Simulation summary

Calculations on monoclinic FeNb2Te5S [Cm] with MACE-MPA-0 (machine-learned potential) (remark: doubtful: it includes the strain energy of another functional's geometry) yield a mixing energy relative to FeNb2S6 and FeNb2Te6 in the C2/m structure of 11.15 meV per atom.